HSE06 predicts that Au4MgIn7 (Amm2) (middle pair) (remark: doubtful: it includes the strain energy of another functional's geometry) has a defect–defect interaction energy (negative if attractive) of 0.012 eV. SevenNet-0 (machine-learned potential) gives F<sub>O</sub> (site 2 of 3) in BaO<sub>6</sub>Cl<sub>2</sub> (Fdd2) (1 in every 24 substituted) a substitution energy of -1.48 eV. r²SCAN gives As substituting for Se (site 5 of 5) in ZrSSe (P3m1) (1 in 15) (remark: doubtful: it includes the strain energy of another functional's geometry) a substitution energy of 2.36 eV. PBEsol gives LaRh<sub>6</sub>In<sub>5</sub> (Cmmm) an enthalpy of formation of -0.47 eV/atom. LDA gives BaSrBiCl (Cm) a m<sub>h</sub>* (harmonic average over directions) of 0.339 m₀. HSE06 predicts that Sc<sub>Ca</sub> in CaLaCuSSe<sub>2</sub> (Cmcm) (1 in every 6 substituted) has a substitution energy of 1.73 eV. SG4 gives Rb<sub>4</sub>GaI<sub>5</sub>(100) (I4) (film thickness 11.2 Å) (remark: doubtful: it includes the strain energy of another functional's geometry) a surface energy per unit area of 0.08 J/m2. r²SCAN gives Ta<sub>Ag</sub> in chalcopyrite silver indium selenide (1 in every 8 substituted) (remark: doubtful: the moment doesn't fit the electron count, so bands are partly filled on this k-mesh) a net spin magnetic moment per cell of 0.815 μ_B and a largest on-site spin moment of 0.639 μ_B. TPSS predicts that F<sub>i</sub><sup>0</sup> in In<sub>3</sub>PAs<sub>2</sub> (P6<sub>3</sub>mc) (36-atom host supercell) has a computed ε(lowest unoccupied) − ε(highest occupied) of 0.000 eV. PBEsol+DMFT gives Ti<sub>3</sub>WFe<sub>2</sub> (P4/mmm) a largest lasting magnetic moment of any d shell in the paramagnetic regime of 0.123 μ_B, a max. instantaneous d moment of 1.687 μ_B and a quasiparticle mass enhancement factor m*/m<sub>b</sub> of 1.159. HISS gives Ge<sub>C</sub> (next to 4 Si) in Ti<sub>2</sub>Si<sub>3</sub>C<sub>5</sub> (Imm2) (1 in every 25 substituted) a computed maximum gap around the Fermi energy of 1.055 eV and a computed ε(lowest unoccupied) − ε(highest occupied) of 1.055 eV. HISS predicts that IrCo<sub>5</sub>Al<sub>6</sub>(010) (Cmmm) (film thickness 12.1 Å) has a density of states N(E) averaged over approximately E<sub>F</sub> ± 0.2 eV of 0.217 states/eV per atom. LDA gives a neutral As vacancy (site 3 of 6) in In5GaAs6 (P3m1) (36-atom cell) a computed ε(lowest unoccupied) − ε(highest occupied) of 0.000 eV. r²SCAN+SOC predicts that Hf<sub>2</sub>WSi<sub>2</sub>(100) (P4/mbm) (film thickness 13.2 Å) (remark: doubtful: it includes the strain energy of another functional's geometry) has a surface energy per unit area of 2.77 J/m2. r²SCAN predicts that N<sub>C</sub> in SnSi<sub>3</sub>CGe<sub>3</sub> (Pmm2) (1 in every 4 substituted) has a lattice constant a of 3.809 Å, a b lattice parameter of 7.688 Å, a cell length c of 5.319 Å, an average distance from the dopant site to its 4 nearest neighbors of 2.153 Å and a relative change in volume per atom of 0.433 %. HSE06 gives Sr<sub>2</sub>Ni<sub>3</sub>RuGe<sub>4</sub> (C222) a volume per atom of 18.1 Å^3/atom.